Computed values

- α-alumina (space group R3̄c, rhombohedral), W in an interstitial position (Wᵢ), charge +1, spin 1/2, about Ci symmetry, nucleus: Al with 6 O at 1.83 to 2.01 Å, 2.86 Å from the atom with the most spin, mean of 2 alike: DFT-HSE06 (remark: the isotropic part lacks core polarization) principal ²⁷Al hyperfine value (smallest in size) 6.70 MHz, principal ²⁷Al hyperfine value (middle in size) 7.07 MHz, principal ²⁷Al hyperfine value (largest in size) 8.43 MHz